First-principles data

At the r²SCAN+DMFT at 600 K with a fixed double counting level, L12 PtFe3 (double counting: fixed, bands: r2scan, kelvin: 600) shows a spectral weight on magnetic ions normalised to the total at the poorer edge of the DMFT energy gap, assigned 0 if there is no gap or a broad band sets it of 0.00 % and a site-averaged persistent magnetic moment μ_Fe in DMFT of 1.90 Bohr magnetons.